Simulation summary

1. Sc3Co2Al in Fd-3m: r2SCAN meta-GGA shear modulus 27 GPa, modulus of elasticity 72 GPa
2. As₂CoCrTi₂ in P2₁/m, No. 11: optB88-vdW maximum magnetic moment on an individual atom 1.26 μ_B, magnetic polarization J 0.00 T, abs(P(EF)) 0.00 %, energetic preference for ferromagnetism over the lowest-lying alternative ordering -42 meV per magnetic atom
3. GeTa₂Te₆ in C2/m, No. 12: r2SCAN+rVV10 volumetric mass density 8.04 g/cm3, signed distance to the hull of all other phases (positive above) 98 meV per atom, cohesive energy 4.21 eV/atom, electronic DOS g(EF) 0.49 per eV per atom
4. Mn₈ScTi₃ in R3m, No. 160: r2SCAN meta-GGA shear modulus 81 GPa, modulus of elasticity 141 GPa